Simulation summary

Calculations on the gas-phase reaction TaF4(OtBu) → TaF4 + OtBu with a collision-limit estimate on ωB97M(2)//PBE0-D3(BJ) (remark: not checked against measurements) yield a log10 of an upper bound on the high-pressure rate constant in s⁻¹ at 200 °C of -32.0, a log10 of an upper bound on the high-pressure rate constant in s⁻¹ at 300 °C of -23.0 and a log10 of an upper bound on the high-pressure rate constant in s⁻¹ at 400 °C of -16.6.

With r²SCAN+rVV10, we obtain for gallium and fluorine co-doped monoclinic Hf₀.₅Zr₀.₅O₂ (P21/c) with cation-site and anion-site dopant fractions of 6.25% and 3.12% respectively (no applied stress, one SQS realization with cell contents Hf₁₅Zr₁₅Ga₂O₆₂F₂) a mean atomic charge of Ga from Bader analysis of 2.03 e, a mean atomic charge of Hf from Bader analysis of 2.72 e, a mean atomic charge of Zr from Bader analysis of 2.69 e, a mean atomic charge of O from Bader analysis of -1.35 e and a mean atomic charge of F from Bader analysis of -0.80 e.

With r²SCAN-D4/SMD//B3LYP-D4 with no outer waters, we obtain for the aqueous conversion of [TiO(C2O4)(OH)2]²⁻ (distorted square pyramidal, singlet, ligand bound by 2 carboxyl O) to [TiO(C2O4)(OH)2(H2O)]²⁻ (octahedral, singlet, ligand bound by 2 carboxyl O) (balanced by liquid water; ligand, in any protonation state: oxalate) (remark: not checked against measurements) a standard Gibbs free energy change at 25 °C of 19.2 kJ/mol.

With r2SCAN meta-GGA, we obtain for Cu_{Al} in alpha-Al₂O₃ (net charge -2 e) (remark: such values missed their lab check, which had only other elements) an initial-state Al 2p core-level binding-energy shift relative to the perfect crystal, averaged over 3 atoms 2.9 Å from the defect center of -0.97 eV, an initial-state Al 2p core-level binding-energy shift relative to the perfect crystal (single atom 3.0 Å from the defect center, lower value of the 2 inequivalent sites at that distance) of -1.30 eV and a mean Al 2p BE shift vs. defect-free bulk in the initial-state approximation (3 atoms 3.0 Å from the defect centre, higher-valued of 2 groups at this distance) of -0.82 eV.

With r2SCAN meta-GGA, we obtain for W migration by the interstitial mechanism in diamond cubic Si [Fd-3m] (path: the lowest for long-range travel, charge +1) (remark: a change of spin could lower the barrier) a migration energy of 2.14 eV.

Calculations on a bilayer of α-In2Se3 (fourfold side up) on α-In2Se3 (fourfold side down) with its upper layer shifted 5/12 of the cell's long diagonal from AbBcA AcBbA stacking (at -4% biaxial strain, sites lettered from the bottom, anions in capitals, AbBcA BaCcB is at 1/3) with r²SCAN+rVV10 (remark: not checked against measurements; a layer's own planes slip at some shifts, so it may keep its form only by symmetry) yield a relative stacking energy (AbBcA BaCcB set to zero) of 8.44 meV per unit cell, an interlayer distance between facing atomic planes of 3.195 Å and a potential step ΔV (upper minus lower vacuum) of 15.1 mV.

Calculations on the As_{Si}–F_{O} center in alpha-quartz O₂Si (net charge -2 e) with r2SCAN meta-GGA yield a Bader effective charge of an individual O atom at a distance of 2.4 Å from the defect center of -1.60 e, a Bader effective charge of an individual O atom at a distance of 2.5 Å from the defect center of -1.42 e, a Bader effective charge of an individual Si atom at a distance of 2.7 Å from the defect center of 2.82 e, a Bader effective charge of an individual O atom at a distance of 2.7 Å from the defect center of -1.43 e, a Bader effective charge of an individual Si atom at a distance of 3.2 Å from the defect center of 3.19 e and a Bader effective charge of an individual O atom at a distance of 3.5 Å from the defect center of -1.62 e.

Calculations on (cyclopentadienyl)tris(dimethylamido)hafnium adsorbed on a full inhibitor layer of pyrrole (bound by pyrrole + OH* → C4H4N* + H2O; 3.3 per nm²), less one molecule per cell, on amorphous HfO₂ surface with an OH density of 6.7 nm⁻² (1.19 nm² supercell, gas pressure 10 Pa) with transition-state theory on rev-vdW-DF2//r²SCAN+rVV10 (remark: not checked against measurements; one patch of a glass that a learned potential made; with estimated vibrations) yield a log10 of the equilibrium fractional coverage by the intact molecule at 250 °C, ignoring reactions of -4.2.

Calculations on the gas-phase reaction SiH3Me + NH3 → SiH2Me(NH2) + H2 with r²SCAN-D4//PBE0-D3(BJ) (remark: not checked against measurements; the barrier from the reactants' complex may be much higher) yield a one-step barrier height in enthalpy at 298 K with respect to the free reactants of 153.1 kJ/mol.

Calculations on SiCl2F2 adsorbed on Ru/Si-terminated CsCl-type RuSi(110) with rev-vdW-DF2 (remark: this method missed its lab check on binding energies) yield a Gibbs adsorption energy within the harmonic approximation at 200 °C and 10 Pa of 0.87 eV, a Gibbs adsorption energy within the harmonic approximation at 300 °C and 10 Pa of 1.10 eV and a Gibbs adsorption energy within the harmonic approximation at 400 °C and 10 Pa of 1.33 eV.

With r²SCAN + a wind-force scattering model, we obtain for the migration of a lattice Mo atom into a neighboring V_Mo site in AlMo₃ [No. 223] (migration path of 2.47 Å, initial-to-final site vector (0.5, 0, 0) in crystal coordinates) (remark: this method missed its lab check; the calculated sign isn't robust; its sign is often wrong in transition metals) an electromigration wind-force coefficient K, Z*_wind × ρ, with j parallel to the jump vector (negative = force in the direction of electron flow) of -107 μΩ cm.

Calculations on boron-doped wurtzite AlN (16.7% of cation sites) ((0001) film, 0% biaxial strain, one Al₄₀B₈N₄₈ SQS, single-domain) with r²SCAN+rVV10 (remark: not checked against measurements) yield an e33 of 1.18 C/m², an e31 of -0.46 C/m², an e15 of -0.13 C/m² and an effective piezoelectric stress coefficient e31,f of a clamped film of -0.81 C/m².

Calculations on NiPW [No. 189] (r2SCAN lattice parameters and atomic positions) with LAK yield a mean Fermi velocity vF of 2.69 ×10⁵ m/s.

With r²SCAN+rVV10, we obtain for the reaction Ge-H* + SiMe3(NMe2) → Ge-SiMe3* + HNMe2 (SiMe3(NMe2) = (dimethylamino)trimethylsilane) on 2×1-reconstructed Ge(100) with both atoms of each dimer terminated by one H apiece (1.28 nm² supercell) (remark: this method missed its lab check on barriers) a reaction barrier from the adsorbed state of 0.83 eV and an apparent activation energy relative to the separated reactants of 0.37 eV.

With HSE06 hybrid DFT, we obtain for the Al-for-W substitution in a metal-insulator-metal structure (W(110) electrodes, amorphous Al₂O₃, 6.2 excess O per nm²) (interface 1, electrode-side interfacial plane, coordination 2 O + 6 W, 8.8×10^13 cm^-2) (remark: one site in one model; unstable Bader basins) a qB(Al), the net Bader charge of 1.69 e.

With rev-vdW-DF2, we obtain for cyclo[CCCH(O)CHCH]_ad + O_ad → cyclo[CCCCH(O)CH]_ad + OH_ad on the (101̄5) surface of Ru (remark: not checked against measurements) a reaction energy at infinite separation of the adsorbed species of 0.44 eV.